- amorphous SiO2 with 4.1 F per nm², ligand transfer F* + SiHCl(CH3)2 → Cl* + SiHF(CH3)2, which hands Cl to a top Si atom (originally bonded to 3 O and 1 F), 1.45 nm² cell: r²SCAN+rVV10 (remark: one patch of a glass that a learned potential made) length of the Cl–Si bond formed in the reaction, in the product geometry 2.01 Å